First-principles data

Q: What does hybrid DFT (HSE06) give for Ni_{i} in cristobalite-like germanium diselenide [I-42d]?
A: The shortest Ni–Se separation, defect charge +2 is 2.44 angstrom, the shortest Ni–Se separation, defect charge +1 is 2.43 angstrom and the shortest Ni–Se separation, defect charge -1 is 2.31 angstrom.